Simulation summary

1. RuAu3 (Pm-3m, No. 221): HISS+SOC softest optical mode frequency at q = 0 (negative if unstable) 92.03 cm-1
2. Ba2CN2O (R-3m, No. 166): DFT (PBEsol) softest optical mode frequency at q = 0 (negative if unstable) 49.12 cm-1, average high-frequency dielectric constant 3.776, direction-averaged n(0) 1.943, n_e − n_o 0.283